Simulation summary

PET-OMAD-S (machine-learned potential) run on orthorhombic Sn2InCu4Au (Pmm2, #25) (remark: doubtful: the cell and its end members may not have kept one structure) finished: mixing energy relative to AuCu4Sn3 and AuCu4In3 in the Pmm2 structure = 0.424 meV atom⁻¹